| formula | space group | system | functional | remark | result |
|---|---|---|---|---|---|
| an O vacancy near the interface of HfO2/SiO2 on Si(001) | - | 1.3 Å into the amorphous SiO2 from interface 4, the lower (001) face of Si against SiO2, at a site bonded to 2 Si | HSE06 | one site in one model | total spin moment in charge state 0 0.00 Bohr magnetons; shortest Si-Si distance across the vacancy in charge state 0 2.56 angstrom |
| P atom occupying an W site in amorphous WN | - | avg. over sites | RPBE on r2SCAN geometries | not checked against measurements; a learned potential made the glass | energy of substitution with P and W chemical potentials taken from the bulk elements 0.93 eV |
| an O vacancy in amorphous In-Ga-Zn oxide (In:Ga:Zn = 1:2:1) | - | 171-atom sample no. 1 | DD-PBE0 + transition-state theory with r2SCAN prefactors | a learned potential made the glass; not checked against measurements | activation energy Ea for diffusion of the defect with charge +2 between 100 and 400 °C 1.58 eV; lg(D0 / cm² s⁻¹), charge state +2, Arrhenius fit over 100–400 °C -0.5 |
| bare Cu(111) | - | reaction [C3H7Cl2Si]* + HfCp(NMe2)3 → NMe2* + [C3H7Cl2Si]Hf(C5H5)(NMe2)2* (HfCp(NMe2)3 = (cyclopentadienyl)tris(dimethylamido)hafnium) at a full inhibitor layer of trichloro(propyl)silane (bound by Si(nPr)Cl3 → SiC3H7Cl2* + Cl*; 2.0 per nm²), 1.48 nm² cell, gas at 10 Pa | transition-state theory on r2SCAN+rVV10 | not checked against measurements; an unconfirmed saddle; with estimated vibrations | base-10 logarithm of the Arrhenius A factor for reaction from the adsorbed precursor state in s⁻¹ at 250 °C 12.7; lg(k/s⁻¹) for the reaction starting from the adsorbed state, 250 °C -2.0 |
| P solute at the (213̄1) twin boundary in hexagonal close-packed Ru | - | one impurity atom per 0.93 nm² | r2SCAN | only its sign was checked against measurements; the host has moments that may be an artifact | free-surface minus interface segregation energy per solute atom (Rice-Wang, negative = embrittling), with the most stable site on either fracture surface -1.35 eV; change in the Griffith work of interfacial separation due to the solute (most stable site on either fracture surface) -0.23 J m-2 |
| AlNi | Pm3̄m | Zr diffusion by exchange with a vacancy, substitutional on the Al site, paired with V_Al | r2SCAN | this method missed its lab check; an upper bound | extrinsic diffusion activation energy (fixed vacancy concentration) 1.73 eV |
| H-covered Si(001)-2×1 | - | reaction SnCl4(g) + H* → SnCl3* + HCl(g) (exchange with a surface group; the two bonds swap partners) at a surface Si atom, A = 2.36 nm² per surface cell | transition-state theory on rev-vdW-DF2//r2SCAN+rVV10 | not checked against measurements; a higher saddle may lie on the way; other bonds change too | common logarithm of the barrier-crossing frequency per free site, in s⁻¹, from the gas at 1 Torr and 400 °C -2.4; common logarithm of the barrier-crossing frequency per free site, in s⁻¹, from the gas at 1 Torr and 600 °C -1.3; common logarithm of the barrier-crossing frequency per free site, in s⁻¹, from the gas at 1 Torr and 800 °C -0.6; common logarithm of the barrier-crossing frequency per free site, in s⁻¹, from the gas at 1 Torr and 1000 °C -0.1; common logarithm of the rate constant in s⁻¹ for the adsorbed reactant to cross the barrier at 400 °C 6.5; common logarithm of the rate constant in s⁻¹ for the adsorbed reactant to cross the barrier at 600 °C 8.0 |
| a single Rh adatom on Rh(111) with Pb in a quarter of its top layer | - | - | transition-state theory on RPBE with PBEsol's prefactor | not checked against measurements; the added element's arrangement is assumed | hop frequency per pathway in the easiest direction at 25 °C 420 s⁻¹; hop frequency per pathway in the easiest direction at 100 °C 31000 s⁻¹; hop frequency per pathway in the easiest direction at 250 °C 4.3e+06 s⁻¹; hop frequency per pathway in the easiest direction at 400 °C 6.5e+07 s⁻¹ |